| Formula | Symmetry | Theory | Heat of formation [eV/atom] |
|---|---|---|---|
| Hg2ZnSTe2 | I-4m2 | GGA-PBEsol | -0.2 |
| tetragonal V₂RhCo | #123 | RPA@r2SCAN | -0.2 |